{"formula": "freestanding (001)-oriented ZrO2 thin film 6 cation layers thick, cut from the ferroelectric orthorhombic Pca2_1 phase", "case": "polar c axis, 1×2 cell, 2 OH⁻ on the P+ face and 2 H⁺ on the P− face, 2 Y_Zr + 1 V_O per 53 Å² cell, Y in the outermost cation layer of the P+ face", "xc": "r2SCAN+rVV10", "remark": "not checked against measurements; includes a lasting rearrangement of the host", "solution energy relative to bixbyite Y2O3 and monoclinic ZrO2 [eV per Y]": -0.222}